First-principles data

When an O vacancy with added 2 H near the interface of Si4O5N2 on Si(001) (0.3 Å into the amorphous Si4O5N2 from interface 1) is calculated with r²SCAN (remark: one site in one model; not checked against measurements), the binding energy (positive if bound) relative to 2 separate atoms of interstitial H 4.3 Å into the amorphous Si4O5N2 (Fermi level at the VBM of Si) is 2.50 eV, the binding energy (positive if bound) relative to 2 separate atoms of interstitial H 4.3 Å into the amorphous Si4O5N2 (Fermi level at mid-gap of Si) is 3.08 eV and the binding energy (positive if bound) relative to 2 separate atoms of interstitial H 4.3 Å into the amorphous Si4O5N2 (Fermi level at the CBM of Si) is 2.32 eV.